| Formula | Space group | experiment | Functional | Result |
|---|---|---|---|---|
| CsFeSe2 | Immm | - | DFT (PBE) | magnetic moment 0.00 μB/atom |
| Li1 Mn2 Sc1 Se4 | P2₁/c | - | a study of an altermagnet's splitting in HSE06 (with r²SCAN+rVV10's k-mesh correction) | average altermagnetic spin splitting (HSE06) 0.065 eV |
| α-AgVO3 | C2/c | AgVO3 (orthorhombic): density 5200 kg/m³, or 5.2 g/cm³ | r²SCAN+rVV10 | ρ 5.06 g/cc; energy above the convex hull of competing phases 24 meV/atom; cohesive energy 5.19 eV per atom |
| Cl₂O·H₂O | Imm2 | - | r²SCAN+D4 | magnetic moment 0.00 μB/atom |
| RbSb | P212121 | band gap 0.88 eV | HSE06 hybrid DFT | computed band gap E_g 1.09 eV |
| Si₂O₃(OH)₂·3H₂O | P1 | - | r²SCAN+rVV10 | volume per atom 10.6 Å3/atom |
| Cu1 Li2 Se4 Ta1 | Pma2 | - | r²SCAN+rVV10 | ρ 4.51 g/cc; energy above the convex hull of competing phases 40 meV/atom; cohesive energy 4.25 eV per atom |
| Co1 Cr4 Ga1 Si2 | I4/mcm | - | r2SCAN meta-GGA | volume per atom 12.9 Å3/atom |
| Al5 Fe4 Nb1 | Cmmm | - | r2SCAN meta-GGA | ρ 5.98 g/cc; energy above the convex hull of competing phases 82 meV/atom; cohesive energy 4.55 eV per atom |
| TbPt2B | P6222 | - | DFT (PBE) | volume per atom 16.6 Å3/atom |
| ZrBeB2 | P3m1 | - | a learned potential, on a structure that the potential relaxed and DFT didn't | equilibrium volume V_0 from ML force field relaxation only (no DFT relaxation) 10.19 Å3/atom; MLFF formation energy E_form of the MLFF-optimised structure without DFT re-optimisation -0.490 eV per atom; MLIP energy above competing phases (MLIP-relaxed structure, no DFT relaxation) 319 meV/atom |
| vacancy-ordered double perovskite potassium hexachloropalladate(IV) | - | - | HSEsol | computed direct band gap 2.37 eV; ρ 2.90 g/cc; energy above the convex hull of competing phases -60 meV/atom |
| K1 N4 O2 Re3 | Cm | - | r²SCAN+rVV10 | enthalpy of formation -0.61 eV per atom |
| B10 Ta2 Tb3 | P6/mmm | - | DFT (PBE) | volume per atom 10.8 Å3/atom |
| C₂H₄O₂Se₂ | P2₁ | - | r²SCAN+D4 | ρ 2.29 g/cc; energy above the convex hull of competing phases 267 meV/atom |
| Cs1 Cu1 Se1 | Cmcm | - | r2SCAN meta-GGA | enthalpy of formation -0.79 eV per atom |